Simulation summary

According to DFT-HSE06, Fe2PoBr8 [C2/m, #12] has a calculated energy gap of 2.1 eV.
According to DFT-HSE06, PbFe(TeO3)2 [C2/c] has a calculated energy gap of 2.4 eV.
According to DFT-r2SCAN, VRh2Ir [Amm2] has a calculated energy gap of 0.0 eV.
At the DFT-HSE06 level, KSrAsO4·8H2O [I41md, #109] shows a calculated energy gap of 6.3 eV.